the reaction NH* → H* + N* on Si-terminated NbSi2(10-12)
functional: rev-vdW-DF2
remark: this method missed its lab check; the surface itself rearranges
activation energy from the adsorbed reactant: 1.41 eV

SiF2(CH3)2* → SiF(CH3)2* + F* on Ru(0001)
functional: rev-vdW-DF2
remark: this method missed its lab check; DFT didn't follow the whole path
activation energy from the adsorbed reactant: 0.80 eV
transition-state energy relative to the gas-phase reactant: 0.40 eV